Crystal; Space group; System; Functional; Result
RuCa3S6; R-3c; -; PBEsol; formation energy -1.18 eV per atom
Sn3AgNi3; Cm; -; PBEsol; formation energy -0.15 eV per atom
Sn7Nb10; P-31m; using the Nb10Pb7 cell parameters; TM; density of states within about 0.4 eV of the Fermi level 0.655 states/eV per atom
Hf2FeSi2; Immm; -; SevenNet-0 (machine-learned potential); lowest optical phonon at the zone centre (negative if imaginary) 101.1 cm⁻¹